First-principles data

Crystal; Space group; System; Functional; Lattice thermal conductivity along [001] at 300 K obtained by solving the BTE with r2SCAN force constants [W/m·K]
wurtzite-derived Mg2SbN3; Cmc21; temperature: 300; r²SCAN; 47.18